crystal  space group  system  functional  remark  result
amorphous multicomponent oxide with In, Ga and Zn cations in a mole ratio of 4:1:1  -  O vacancy (charge +1)  LAK on r2SCAN geometries  not checked against measurements; a learned potential made the glass; such forms are almost never the stable ones; most sites may ionize in a larger cell  σ of the entire EPR pattern (In, Ga and H hfs), avg. of 11 sites 253.7 mT; narrowest overall EPR linewidth (standard deviation) from In, Ga and H hyperfine interactions across 11 sites 65.8 mT; maximum standard deviation of the full EPR spectrum due to In, Ga and H hyperfine coupling among 11 sites 662.3 mT; standard deviation (1σ) across 11 sites of the overall rms ESR linewidth from In, Ga and H hyperfine coupling 165.7 mT
adsorbate-free Cu (111) facet  -  C atom (bonded to H, 2 C and Hf; one of 10 alike) of intact adsorbed HfCp2Cl2, 1.14 nm⁻² coverage  PBEsol ΔSCF on r2SCAN+rVV10 geometries  not checked against measurements  core-level C 1s binding-energy shift (relative to C bonded to H, 2 C and Hf in gaseous HfCp2Cl2, after adding the adsorbate-free surface's work function) -0.89 eV
gaseous GeMe3(CH2tBu)  -  name: trimethyl(neopentyl)germane  ωB97X-D3(BJ)  -  length of the shortest bond between central Ge and ligand C 1.957 angstrom; max. central atom-ligand distance d(Ge-C) 1.967 angstrom; minimum C-Ge-C angle 106 deg; largest angle subtended at Ge by two C atoms 115 deg
HfO₂(001) (monoclinic phase, bare surface)  -  etch step *OH + *OH → *O + H2O(g) (H2O forming from OH and a neighbouring OH; once the site has reacted with 2 HBr), lateral cell area of 1.06 nm²  rev-vdW-DF2//r2SCAN+rVV10  not checked against measurements; the initial surface may have a lower form; the product is barely a minimum; the surface is metastable, as it has a lower form  reverse barrier height referenced to the adsorbed products 0.01 eV
the gas-phase dissociation Co(O)H → CoH + O  -  -  B2GP-PLYP-D3(BJ)//ωB97X-D3(BJ)  not checked against measurements; spin-contaminated; an electronic state is unsure  bond cleavage energy at 0 K 4.63 eV
Mo(110), with half a layer of O in threefold hollows (2×1)  -  O atom (in C5H7O2; bonded to C, and to 3 Mo of the surface; one of 2 alike) of reacted acetylacetone (enol) (split into C5H7O2 (on Mo) and H (on Mo)), coverage 0.89 per nm²  RPBE ΔSCF on r2SCAN+rVV10 geometries  not checked against measurements; other products may be lower  core-level O 1s binding-energy shift (relative to O bonded to C in gaseous Hacac, after adding the adsorbate-free surface's work function) 0.02 eV
P21/c-phase HfO₂ with 3.12% of the cation sites taken by Sc and 1.56% of the anion sites taken by H  -  zero stress, one Hf₃₁ScO₆₃H special quasirandom structure (SQS)  r2SCAN  not checked against measurements  pseudocubic short-axis length 5.116 angstrom; intermediate-length cell edge in the pseudocubic setting 5.175 angstrom; largest pseudocubic lattice parameter 5.293 angstrom
methylated amorphous SiO₂ with 2.8 Si-CH₃/nm² and 1.4 OH/nm² (model of SiOCH)  -  reaction O-H* + Ru(C6H6)(chd) → O-Ru(C6H6)(chd·H)* (Ru(C6H6)(chd) = (benzene)(1,3-cyclohexadiene)ruthenium), lateral cell area 1.45 nm², under 10 Pa of gas  transition-state theory on r2SCAN+rVV10  this method missed its lab check on sticking probabilities; a lower path may exist; one patch of a glass that a learned potential made; the slab may have a lower form  Arrhenius activation energy of the surface reaction starting from the adsorbed state at 250 °C 1.00 eV; log10 of the attempt frequency for reaction from the adsorbed state in s⁻¹ at 250 °C 11.7; base-10 logarithm of the unimolecular rate constant from the adsorbed state in s⁻¹ at 250 °C 2.1; log10(k_−1/s⁻¹) for the reverse step at 250 °C 4.5; log10(r_fwd / s⁻¹) per site at 250 °C, reverse reaction neglected -5.1
the reaction C2H5* → C2H4* + H* on Al/Ni-terminated NiAl(110)  -  -  harmonic transition-state theory on optB88-vdW//rev-vdW-DF2  the same calculation in rev-vdW-DF2 missed its lab check on barriers  log10 k_fwd (s⁻¹) at 200 °C 3.5; log10 k_fwd (s⁻¹) at 300 °C 5.0; log10 k_fwd (s⁻¹) at 400 °C 6.1; log10(k_rev/s⁻¹) at 300 °C, per site at unit coverages 6.3
monoclinic (P21/c) HfO2 with Ce on 6.25% of the cation sites  -  clamped to the polar phase's (111) plane at -1% biaxial strain, in its own lowest orientation, one quasi-random Hf30Ce2O64 cell  r2SCAN  not checked against measurements; the monoclinic phase is strongly distorted  energy referenced to the polar Pca21 film 14.2 meV per formula unit
an isolated pair of neutral Mg and Os atoms  -  lowest electronic state found, classical scattering by the repulsive part of the potential, Os striking Mg at rest, by laboratory energy  scalar-relativistic r2SCAN  not checked against measurements  stopping cross section due to elastic nuclear collisions at 883 eV 667 eV Å²; stopping cross section due to elastic nuclear collisions at 2648 eV 1220 eV Å²; stopping cross section due to elastic nuclear collisions at 8827 eV 2090 eV Å²; stopping cross section due to elastic nuclear collisions at 26480 eV 3150 eV Å²
aqueous-phase attack of the OH⁻ ion that cleaves the Si–N bond of Si(NHSiH₃)(NH₂)₂-NH₂ (a cluster representing silicon nitride)  -  microsolvated by 3 extra waters, 1 mol/L etchant, associative route  LC-ωPBE-D3(BJ)/SMD//B3LYP-D4  this method missed its lab check  G_rel of the reactant complex (RC) at 25 °C, with the infinitely separated reactants set to zero 29.4 kJ/mol; ΔG of TS1 for Si-O bond formation at 25 °C with respect to the separate reactants 66.5 kJ/mol; relative free energy ΔG of the adduct IM1 at 25 °C (separated reactants taken as zero) 39.1 kJ/mol; ΔG(separated reactants → TS2) at 25 °C (H transfer) 39.7 kJ/mol; Gibbs free energy change from the separated reactants to the second intermediate, an adduct, at 25 °C 22.6 kJ/mol; Gibbs energy ΔG of the post-reactive complex relative to the reactants at infinite separation (25 °C) -28.4 kJ/mol
zinc-blende gallium arsenide  -  Na on the Ga site, in the q = -2 charge state  PBEsol  its small supercell probably lowers the symmetry; rough, as an atom is too loosely held to be harmonic  Na–As stretching force constant for the 4 nearest As neighbors 4.4 eV/Å²
Si substituting for Co at the coincidence interface of B20 CoSi(001) with Ti(0001)  -  substituting for Co 0.8 Å from the interface plane, one antisite atom per 1.15 nm², matched at 6:15 surface cells, rotated by 0°, Ti strained by 3.4% and -0.5%  r2SCAN  not checked against measurements; an idealized interface, with no sites tried inside the Ti; the partner has distorted; a lower, rearranged form isn't counted; may not be fully relaxed; the host has moments that may be an artifact; the interface was relaxed in a higher electronic state; the antisite atom relaxes over 1 Å off that site  E_seg relative to a substitutional site in bulk CoSi (negative if bound) -2.10 eV
TaSi₂ (tantalum disilicide)  P6₂22  Pt on the Ta site  PBEsol on r2SCAN geometries  not checked against measurements  dissolution energy of Pt with elemental bulk Pt and Ta as reference states 1.81 eV
Ga₂O₃ in the amorphous phase  -  O atom (neighbours Ga at 1.86 Å (which has 4 O), Ga at 1.87 Å (5 O), Ga at 1.93 Å (5 O)), quenched sample no. 4, free of defects, convolved with a 1 eV broadening function, energies calibrated on the observed peak of ZnO  r2SCAN with a full core hole  such values missed their lab check; a learned potential made the glass  oxygen K-edge XAS onset (0.25 Mb cross-section threshold) 532.79 eV; centre of gravity of the oxygen K-edge X-ray absorption spectrum over 528–548 eV 538.89 eV; 1st peak energy in O K-XANES (of 3 peaks) 534.4 eV; energy of the 2nd of 3 peaks in the O K-edge XANES 537.1 eV; O K-edge XAS peak energy E_peak (3rd of 3) 541.0 eV
aqueous-phase attack of the NH₂O⁻ ion that cleaves the Si–N bond of Si(NH₂)₃-N(SiH₃)₂ (a cluster representing silicon nitride)  -  microsolvated by 3 extra waters, 1 mol/L etchant, associative route  LC-ωPBE-D3(BJ)/SMD//B3LYP-D4  this method missed its lab check  G_rel of the reactant complex (RC) at 25 °C, with the infinitely separated reactants set to zero 22.3 kJ/mol; ΔG of TS1 for Si-O bond formation at 25 °C with respect to the separate reactants 97.0 kJ/mol; ΔG(INT) vs. separated reactants (adduct, 25 °C) 37.9 kJ/mol; G(TS2) − G(separated reactants) for the Si–N bond-breaking step at 25 °C 67.6 kJ/mol; Gibbs energy ΔG of the post-reactive complex relative to the reactants at infinite separation (25 °C) 4.5 kJ/mol
reaction Al(CH3CH(CH2)CH3)3Cl* + CoCl* → Al(CH3CH(CH2)CH3)2Cl* + Co(CH3CH(CH2)CH3)Cl* on Al/Co-terminated CoAl(110)  -  -  rev-vdW-DF2  this method puts whole depositions too far uphill; the program warned about an electronic state  reaction energy E_rxn, non-interacting separate adsorbates -0.72 eV
TiSi₂ (titanium disilicide)  Fddd  V_Ti–He complex, He coordinated by 10 Si and 4 Ti  RPBE on rescaled r2SCAN geometries  not checked against measurements  interstitial He–vacancy binding energy without zero-point correction (positive = attractive) 2.74 eV; E_b(He–vacancy) for interstitial He (positive = bound, incl. r²SCAN ZPE) 2.75 eV
the gas-phase dissociative ionization e⁻ + TeH(tBu) → TeH⁺ + tBu + 2 e⁻  -  -  PBE0-D3(BJ)//ωB97X-D3(BJ)  not checked against measurements  thermochemical threshold at 0 K 10.96 eV
WC (tungsten carbide)  P6̄m2  Ru diffusing by the vacancy mechanism, W-site substitutional–vacancy pair, vacancy also on the W site  RPBE on r2SCAN geometries  not checked against measurements  binding energy of the solute–vacancy pair (positive values mean binding) 0.36 eV
amorphous multicomponent oxide with In, Ga and Zn cations in a mole ratio of 4:2:3  -  Zn atom (bonded to 4 O at 1.94 to 2.00 Å), melt-quench model no. 5, without defects  r2SCAN with semicore states  such values missed their lab check; a learned potential made the glass  ⁶⁷Zn quadrupole coupling constant (C_Q) -16.8 MHz
the gas-phase dissociation InMeCl2 → InMeCl + Cl  -  -  ωB97M-V//ωB97X-D3(BJ)  not checked against measurements  bond cleavage energy at 0 K 3.97 eV
diamond cubic silicon  Fd3̄m  vanadium interstitial defect, charge +2, spin 3/2, about Td symmetry, nucleus: Si with 4 Si at 2.34 to 2.42 Å and 1 V at 2.48 Å, 2.48 Å from the atom with the most spin, mean of 4 alike  PBEsol on HSE06 geometries  -  Voronoi spin population of the atom 0.048 electrons
parallel bilayer of CdI2-type ZnCl2 on H-MoTe2 in AbA AbC stacking  -  atomic planes listed from the bottom, A/B/C for anions, layers strained to share one in-plane unit cell  optB86b-vdW  not checked against measurements  electrostatic potential jump from the vacuum below to the vacuum above 82.3 mV
isolated slab with 6 metal-atom layers built from bulk P21/c Hf₀.₅Zr₀.₅O₂ in the (001) orientation  -  layer-by-layer Hf/Zr alternation, 2 O-to-NH substitution(s) per surface in a 27 Å² cell  r2SCAN on r2SCAN+rVV10 geometries  not checked against measurements; sensitive to the arrangement of H  absolute difference in E_vac between the top and bottom surfaces 0.42 eV
La-doped HfO₂/SiO₂ dielectric stack on the (001) surface of silicon  -  Si atom (bonded to 4 Si at 2.35 to 2.36 Å; 7.2 Å into the Si from the Si/SiO2 interface at the channel's lower face) in a stack  HSE06  one small model of the interface  ground-state IAO charge of Si 0.00 e
a 5-layer stack of WS2 in AbA BcB CaC AcA BaB stacking  -  sites lettered from the bottom, anions in capitals  r2SCAN+rVV10  not checked against measurements  change in average atomic-site electrostatic potential from layer 4 to layer 5 (numbered from the bottom up) 46.9 mV; interlayer electron transfer from layer 4 up to layer 5 -1.65 ×10¹² cm⁻²
vacancy-compensated monoclinic P21/c HfO₂ (12.5 cation% Al, 3.12% of O sites vacant) with the dopants in successively filled adjacent cation layers perpendicular to [010] of the polar phase  -  no applied stress or strain, modeled with a Hf₂₈Al₄O₆₂ cell  HSE06 on r2SCAN+rVV10 geometries  not checked against measurements  relative energy with respect to the ferroelectric Pca2_1 phase -71.8 meV per formula unit
reaction dmap* → CH3N(CH2)CH2CH(CH3)O* + H* on Ni(111)  -  dmap: 1-dimethylamino-2-propoxide  rev-vdW-DF2  -  C–H distance in the transition state, breaking bond 1.53 angstrom; ν_imag of the transition state (magnitude, slab frozen) 1030 cm-1; net adsorbate charge at the transition state from Bader analysis -0.61 e; zero-point energy correction to the forward activation energy -0.18 eV
Al(CH₃)₂F(ads) on Al₃Ti(110) with Al termination  -  -  optB88-vdW//rev-vdW-DF2  the same calculation in rev-vdW-DF2 missed its lab check on binding energies; some starts fell apart, so it may be short-lived  free energy of adsorption with harmonic vibrational contributions at 200 °C and 10 Pa 0.02 eV; free energy of adsorption with harmonic vibrational contributions at 300 °C and 10 Pa 0.28 eV; free energy of adsorption with harmonic vibrational contributions at 400 °C and 10 Pa 0.55 eV
gas-phase reaction GeCl(OiPr)3 → GeCl(OiPr)2 + OiPr  -  -  CCSD(T)//PBE0-D3(BJ)  not checked against measurements  bond dissociation enthalpy (BDE) at 298 K 398.3 kJ/mol